According to ωB97M-V/SMD//B3LYP-D4, HCl-induced splitting of AlCl2(H2O)-NHAl(OH)2(H2O) (AlN model cluster) at its Al–N bond under aqueous conditions (via initial addition of the incoming ligand to the metal, 1 M etchant as a preformed complex, 3 added explicit waters) (remark: this method missed its lab check; the change with temperature is unreliable; a structure keeps a stray imaginary mode; the metal has fewer neighbors than in many solids, so may react far more easily than its film; the metal may hold too few waters; ωB97M-V's barriers on metals are below measured ones; forms with a further bridge, which can be much lower, were left out) has a Gibbs energy barrier at 80 °C (largest rise from the reactants or any minimum reached first) of 83.0 kJ/mol and a log10 of the Eyring rate per bond in s⁻¹ (80 °C, 1 mol/L of preassociated etchant) of 0.6.

According to ωB97M-V/SMD//B3LYP-D4, the aqueous cleavage of the Si-N bond of SiH(OH)2-NHSiH3 (a cluster model of silicon nitride) by H2F3⁻ (3 further explicit waters, etchant at 1 mol/L, associative path) (remark: this method missed its lab check; the change with temperature is unreliable; ωB97M-V's Si-N barriers are far below those from measured etch rates) has a Gibbs energy barrier at 80 °C (largest rise from the reactants or any minimum reached first) of 57.8 kJ/mol and a log10 of the Eyring rate per bond in s⁻¹ (80 °C, 1 mol/L of etchant) of 4.3.

At the ωB97M-V/SMD//B3LYP-D4 level, the reaction of H3O⁺(aq) with the Ga2O3 model cluster GaCl2(H2O)-OGa(OH)2(H2O) that hydrolyzes the Ga–O bond (hydrolysis in 1 M etchant with 3 extra explicit solvent waters) (remark: this method missed its lab check; the change with temperature is unreliable; the metal has fewer neighbors than in many solids, so may react far more easily than its film; the metal may hold too few waters; ωB97M-V's barriers on metals are below measured ones; forms with a further bridge, which can be much lower, were left out) shows a Gibbs energy barrier at 80 °C (largest rise from the reactants or any minimum reached first) of 28.1 kJ/mol, a log10 of the Eyring rate per bond in s⁻¹ (80 °C, 1 mol/L of etchant) of 8.7, a Gibbs energy barrier at 160 °C (largest rise from the reactants or any minimum reached first) of 38.4 kJ/mol and a log10 of the Eyring rate per bond in s⁻¹ (160 °C, 1 mol/L of etchant) of 8.3.

According to ωB97M-V/SMD//B3LYP-D4, the aqueous cleavage of the Ge-Si bond of Ge(SiH3)(OH)2-SiH3 (a cluster model of SiGe) by OH⁻ (1 further explicit water, etchant at 1 mol/L, associative path) (remark: this method missed its lab check; the change with temperature is unreliable; with so few waters the barrier may be far off; ωB97M-V's barriers for Ge and SiGe are far above those from measured etch rates) has a Gibbs energy barrier at 80 °C (largest rise from the reactants or any minimum reached first) of 59.4 kJ/mol and a log10 of the Eyring rate per bond in s⁻¹ (80 °C, 1 mol/L of etchant) of 4.1.